Computed values

According to r²SCAN+U, NiO(OH) (Pnma, #62) has a V/N of 7.8 Å³/atom.
At the DFT-PBEsol level, CrTc2C2 (P63/mmc) shows a magnetic moment per atom of 0.00 μB per atom.
At the a model fitted to full electron-phonon transport (PBEsol, on bands fitted to HSE06's, with spin-orbit coupling) level, cubic Zr3N4 shows a peak n-type power factor (PF) of 25 μW/(cm K²).
At the DFT-r2SCAN level, Li3O2 (P63/mmc, #194) shows a calculated Eg of 1.17 eV.
According to Boltzmann equation in r²SCAN, Zn2Ge3O8 (P4332) has a wave-like tunneling fraction of the lattice thermal conductivity at 300 K from the Boltzmann transport equation with r2SCAN of 4.65 %, a ratio of maximum to minimum directional lattice thermal conductivity at 300 K from the Boltzmann transport equation with the r2SCAN functional of 1.00, a lowest directional κL at 300 K (r2SCAN, phonon BTE) of 10.97 W m⁻¹ K⁻¹, a mean relative phonon linewidth at 300 K (BTE, r2SCAN) of 1.44 % and a directionally averaged lattice thermal conductivity κL at 300 K from the r2SCAN phonon BTE of 10.97 W m⁻¹ K⁻¹.
According to DFT-r2SCAN, YAgTe2 (P3m1, #156) has a r2SCAN high-frequency relative permittivity of 8.76.
At the DFT-r2SCAN level, Hf3ZrO8 (P-1) (remark: without LO-TO splitting) shows a highest optical phonon frequency at Γ of 784 cm^-1.
According to r²SCAN+rVV10, Sc3SiSe2 (Immm, #71) has a ρ_calc of 4.37 g/cm3, an E_hull (compound itself excluded from the hull) of -1 meV/atom, a crystal binding energy relative to isolated atoms of 5.37 eV per atom and a DOS at EF of 0.31 per eV per atom.
At the r²SCAN+rVV10 level, Zr6ReTe2 (P-62m, #189) shows a ρ_calc of 8.39 g/cm3, an E_hull (compound itself excluded from the hull) of 22 meV/atom, a crystal binding energy relative to isolated atoms of 5.95 eV per atom and a DOS at EF of 0.90 per eV per atom.
At the DFT-HSE06 level, BaCdGaF7 (C2/c, #15) shows a ΔEf of -3.07 eV per atom.
At the DFT-r2SCAN level, YHfOF5 (Pmc21, #26) shows a ΔEf of -4.14 eV per atom.
According to DFT-HSE06, Ta4W7O31 (Cm, #8) has a calculated Eg of 2.73 eV.